Simulation summary

* MnHfO<sub>3</sub> (space group P6<sub>3</sub>cm): r2SCAN+U theoretical electronic band gap 2.74 eV
* rhombohedral CdSnO<sub>3</sub>: DFT (r2SCAN) theoretical electronic band gap 1.80 eV; vs lab value: band gap = 3.07 eV (ilmenite)
* Nb<sub>2</sub>Mn<sub>3</sub>Ge (space group P6<sub>3</sub>/mmc): DFT (r2SCAN) theoretical electronic band gap 0.00 eV
* Ba3La2Sb4 (space group P21/c): DFT (r2SCAN) theoretical electronic band gap 0.65 eV
* NaCuVF<sub>7</sub> (space group C2/c): hybrid DFT (HSE06) theoretical electronic band gap 3.61 eV
* Co7Fe2Si3O16 (space group R3m): hybrid DFT (HSE06) theoretical electronic band gap 2.43 eV
* InThMo<sub>2</sub>N<sub>5</sub> (space group P3): r2SCAN+rVV10 theoretical electronic band gap 0.00 eV
* CsRb<sub>5</sub>Te<sub>3</sub> (space group Pnma): DD-r2SCANH with spin-orbit coupling theoretical electronic band gap 3.36 eV
* Zr<sub>3</sub>O<sub>2</sub> (space group Amm2): DFT (r2SCAN) theoretical electronic band gap 0.00 eV
* KMn<sub>2</sub>Cu<sub>2</sub>AsSe<sub>2</sub> (space group P4mm): hybrid DFT (HSE06) theoretical electronic band gap 0.87 eV
* Bi<sub>2</sub>O<sub>3</sub> (space group P4<sub>2</sub>/m): DD-r2SCANH with spin-orbit coupling theoretical electronic band gap 1.46 eV; vs lab value: Bi2O3 (phase not stated): band gap = 2.8 eV (n-type electrode)
* Cs9In5Si7O26 (space group R3): r2SCANh theoretical electronic band gap 3.24 eV